First-principles data

[LDA] Al3As2Sb (P3m1), +1.5% biaxial strain in the (10-10) plane: lowest optical phonon at the zone centre (negative if imaginary) = 54.95 cm⁻¹
[SevenNet-l3i5 (machine-learned potential)] Cs2Pb2ClBr5 (Fmm2): lowest optical phonon at the zone centre (negative if imaginary) = 15.90 cm⁻¹